Calculated properties

HSE06 run on Heusler HfPd2Sn finished: computed E_g = 0.00 eV